crystal, space group, case, method, volume [Å³/atom]
Zr3HfO8, R-3m, at 20 GPa, DFT (PBEsol), 10.1